Formula  Space group  System  Functional  Remark  Result
YRbO2  R-3m  -  HSE06  -  computed band gap 2.1 eV
InAl3P2SbAs  Amm2  at 3 GPa  SG4  without LO-TO splitting  highest phonon wavenumber at q = 0 (without LO–TO splitting) 421 cm^-1